Calculated properties

Within DD-r2SCAN, P on Si's site next to P on Si's site in beta-Si3N4 (P63/m) (net spin 0 μB at charge +2 and 1 μB at charge +1) (remark: one charge is never the lowest (negative U); the pair isn't bound at some charges; other motions may carry the capture; the carrier moves to other atoms on the way, and a lower barrier may exist; such barriers missed their lab check, and real ones can be far lower) is found to have a Marcus barrier for electron capture in charge state +2 of 0.19 eV.